DFT results

EAM (force field) run on TiFePt2 in I4/mmm, No. 139 finished: elastic constant C44 = 90.77 GPa, Voigt-Reuss-Hill Poisson ratio ν_VRH = 0.371, aggregate compressional wave velocity V_P = 4.618 km s⁻¹, v_t (polycrystal) = 2.092 km s⁻¹, Debye temperature from elastic constants = 288.9 K
MACE-MPA-0 (machine-learned potential) run on Cs2CdGeO4 in I-4 finished: elastic constant C44 = 16.12 GPa, Voigt-Reuss-Hill Poisson ratio ν_VRH = 0.353, aggregate compressional wave velocity V_P = 3.475 km s⁻¹, v_t (polycrystal) = 1.657 km s⁻¹, Debye temperature from elastic constants = 202.5 K
SevenNet-0 (machine-learned potential) run on MgZnSe2 in I-42d, No. 122 finished: elastic constant C44 = 27.80 GPa, Voigt-Reuss-Hill Poisson ratio ν_VRH = 0.332, aggregate compressional wave velocity V_P = 4.346 km s⁻¹, v_t (polycrystal) = 2.181 km s⁻¹, Debye temperature from elastic constants = 248.1 K
SevenNet-0 (machine-learned potential) run on Co6PdGe4 in P3m1, No. 156 finished: elastic constant C44 = 26.30 GPa, Voigt-Reuss-Hill Poisson ratio ν_VRH = 0.423, aggregate compressional wave velocity V_P = 4.163 km s⁻¹, v_t (polycrystal) = 1.517 km s⁻¹, Debye temperature from elastic constants = 215.9 K
PET-OMat-S (machine-learned potential) run on Pb5S4Se in I4/m, No. 87 finished: elastic constant C44 = 14.52 GPa, Voigt-Reuss-Hill Poisson ratio ν_VRH = 0.281, aggregate compressional wave velocity V_P = 3.323 km s⁻¹, v_t (polycrystal) = 1.834 km s⁻¹, Debye temperature from elastic constants = 201.1 K
vdW-DF2 run on LiSr2CuO4 in P4/mmm, on the lattice of LiSr2AgO4 finished: elastic constant C44 = 31.41 GPa, Voigt-Reuss-Hill Poisson ratio ν_VRH = 0.337, aggregate compressional wave velocity V_P = 4.833 km s⁻¹, v_t (polycrystal) = 2.397 km s⁻¹, Debye temperature from elastic constants = 325.1 K
PET-OMat-S (machine-learned potential) run on Ta4Mo2C3 in P3m1, on the lattice of Ta4Cr2C3 finished: elastic constant C44 = 130.3 GPa, Voigt-Reuss-Hill Poisson ratio ν_VRH = 0.312, aggregate compressional wave velocity V_P = 6.136 km s⁻¹, v_t (polycrystal) = 3.209 km s⁻¹, Debye temperature from elastic constants = 458.8 K
MACE-MPA-0 (machine-learned potential) run on Ti2TaAl in P4/mmm, No. 123 finished: elastic constant C44 = 90.44 GPa, Voigt-Reuss-Hill Poisson ratio ν_VRH = 0.370
PET-OMat-S (machine-learned potential) run on WTiSiC3 in P3m1, No. 156 finished: elastic constant C44 = 28.91 GPa, Voigt-Reuss-Hill Poisson ratio ν_VRH = 0.362
PBEsol run on HfPdMnGa in F-43m, No. 216 finished: elastic constant C44 = 78.59 GPa, Voigt-Reuss-Hill Poisson ratio ν_VRH = 0.331, aggregate compressional wave velocity V_P = 4.844 km s⁻¹, v_t (polycrystal) = 2.432 km s⁻¹, Debye temperature from elastic constants = 331.9 K
r²SCAN run on HgS (mercury sulfide) in I-4m2, No. 119 finished: elastic constant C44 = 22.68 GPa, Voigt-Reuss-Hill Poisson ratio ν_VRH = 0.385, aggregate compressional wave velocity V_P = 3.249 km s⁻¹, v_t (polycrystal) = 1.406 km s⁻¹, Debye temperature from elastic constants = 159.3 K [experiment: HgS (cinnabar, P3121): longitudinal speed of sound 2.4 km/s, transverse speed of sound 1.27 km/s; HgS (phase not stated): Debye temperature 152 K (calorimetric, extrapolated to 0 K)]
PBEsol run on BeMnO2 in I-42d, No. 122, on the lattice of BeMgO2 finished: elastic constant C44 = 101.5 GPa, maximum local spin moment = 4.338 μ_B, Voigt-Reuss-Hill Poisson ratio ν_VRH = 0.360, aggregate compressional wave velocity V_P = 8.026 km s⁻¹, v_t (polycrystal) = 3.750 km s⁻¹, Debye temperature from elastic constants = 602.8 K